| Compound | Symmetry | System | Functional | Acceptor transition level relative to the valence band maximum [eV] | Trap depth of the deepest defect level, relative to the nearest band edge [eV] |
|---|---|---|---|---|---|
| Zr₂ON₂ | C2/m, monoclinic | In replacing Zr | r2SCAN, against HSE06's band edges | 0.25 | 0.25 |
| cadmium zinc selenide CdZn₃Se₄ | P4̄3m, cubic | As replacing Se | r2SCAN, against HSE06's band edges | 0.79 | 0.79 |